DFT results

* scandium trialuminide in Pm-3m, no. 221, isolated 3.07 nm thick (111) slab, 13 atomic layers, with 3.5 H atoms/nm² adsorbed in an ordered layer on the top face: DFT (r2SCAN) height of H above the film's highest atom 0.85 Å, shortest distance from adsorbed H to Al 1.87 Å, shortest distance from adsorbed H to Sc 2.04 Å